Computed values

With PBEsol, we obtain for a neutral indium vacancy defect (Vac(In)) in indium(I) selenide (space group P63/mmc) (In-rich limit, 24-atom supercell) a ΔE_f of -0.09 eV.
With r2SCAN, we obtain for a neutral P-on-Ga antisite (site 3 of 3) in In3Ga3P2As4 (space group P3m1) (48-atom cell, from the pure elements) (remark: doubtful) a ΔE_f of 2.34 eV.
Calculations on a neutral Pt vacancy (next to 2 Hf and 10 Pt) in HfPt8 (space group I4/mmm) (27-atom cell, Pt-rich) with r2SCAN-L (remark: doubtful: it includes the strain energy of another functional's geometry) yield a ΔE_f of 0.76 eV.
Calculations on a neutral zirconium vacancy defect (Vac(Zr)) in Zr3Co2PdAl3 (space group P31m) (27-atom cell, chemical potentials of the pure elements) with PBEsol yield a ΔE_f of 3.80 eV.